DFT results

When Zr on C's site in 3C-SiC (space group F-43m) (with the pure elements as reservoirs) is calculated with HSE06 hybrid DFT (remark: a hybrid suits this metal reservoir poorly; not checked against measurements), the formation energy with Fermi level at valence band top (charge 0) is 8.98 eV.

When a Mg_i center in α-quartz silica (under the most favourable growth conditions for the dopant, Δμ_Mg = -1.75 eV relative to the elemental phase) is calculated with r²SCAN with HSE06 band edges (remark: a lower state may be missing; not checked against measurements), the formation energy with Fermi level at valence band top (charge +1) is -0.60 eV and the formation energy with Fermi level at valence band top (charge 0) is 4.56 eV.